Formula  Case  Method  Remark  Ionisation energy (mean of both faces) [eV]  Electron affinity (mean of both faces) [eV]  Theoretical band gap (counting any surface states) [eV]
a free-standing (110) film of 8 cation layers cut from monoclinic (P21/c) HfO2  at +1.5% biaxial strain, bare  r²SCAN+rVV10  not checked against measurements; the k-mesh can miss a band edge  6.15  1.84  4.31